DFT results

Calculations on V5Mn6Si (#65) with DFT (r2SCAN) yield a formation energy of -0.29 eV per atom.

With r2SCAN+rVV10, we obtain for Ba6As2SeS (#14) a formation energy of -1.57 eV per atom.

Calculations on Rb2NaPuBr5 (Cmc21) with r2SCAN+U yield a formation energy of -1.91 eV per atom.

Calculations on IrAsBr2 (#156) with r2SCAN+rVV10 yield a formation energy of -0.41 eV per atom.

With DFT (r2SCAN), we obtain for Hf6CrIn2 (#189) a formation energy of -0.12 eV per atom.

Calculations on Mg8IrPt2 (#12) with DFT (r2SCAN) yield a formation energy of -0.53 eV per atom.

Calculations on Y3MnCo8 (R3m) with DFT (r2SCAN) yield a formation energy of -0.10 eV per atom.

With DFT (r2SCAN), we obtain for NbRuPd2 (P4/mmm) a formation energy of -0.30 eV per atom.

With DFT (r2SCAN), we obtain for NbTe3O9 (Cc) a formation energy of -1.44 eV per atom.

With DFT (r2SCAN), we obtain for Sc3RhGa2 (P4/mmm) a formation energy of -0.79 eV per atom.

Calculations on Fe4Te3S (P4mm) with r2SCAN+rVV10 yield a formation energy of -0.21 eV per atom.

With DFT (r2SCAN), we obtain for Mo6GeSi (#200) a formation energy of -0.24 eV per atom.